Computed values

formula; method; remark; exchange rate per path with a surface atom at 25 °C [s⁻¹]; exchange rate per path with a surface atom at 100 °C [s⁻¹]; exchange rate per path with a surface atom at 250 °C [s⁻¹]; exchange rate per path with a surface atom at 400 °C [s⁻¹]
single Ru adatom on Cu(100) with Mo in a quarter of its top layer; transition-state theory on RPBE with PBEsol's prefactor; "not checked against measurements; the added element's arrangement is assumed; the prefactor is assumed, and may be tenfold off"; 3.0; 940; 660000; 2.5e+07